First-principles data

* baddeleyite (ZrO2), pair made of Cl substituting for O and Mg substituting for Zr (ClO–MgZr), charge +3, on the O site with 3 Zr at 2.05 to 2.16 Å, atom: Cl with 2 O at 1.64 to 1.65 Å, 1 Mg at 2.44 Å and 4 Zr at 2.82 to 3.16 Å, part of the defect: PBEsol ΔSCF on r²SCAN geometries (remark: such values missed their lab check, which had only other elements) ΔEB(Cl 2p) relative to Cl_O (q = +1) 4.18 eV